Calculated properties

Calculations on N-site S in Zr$_{3}$AlN in Cmcm, No. 63 (site fraction 1/6) with HSE06 yield a DOS within ~0.4 eV of E$_{F}$ of 0.403 states/eV per atom.
With PBEsol, we obtain for neutral interstitial N in HfRh$_{2}$Ga in P4/mmm, No. 123 (periodic cell with 32 atoms) a DOS within ~0.4 eV of E$_{F}$ of 0.403 states/eV per atom.
Calculations on Ge substituting for Al (site 1 of 3) in Ru2Ni3PtAl6 in P4/mmm (8.33% Ge) with r2SCAN-L yield a DOS within ~0.4 eV of E$_{F}$ of 0.438 states/eV per atom.
With vdW-DF3-opt2, we obtain for Hf$_{2}$Mo$_{3}$Si$_{4}$ in P2$_{1}$/c, No. 14 a DOS within ~0.4 eV of E$_{F}$ of 0.560 states/eV per atom.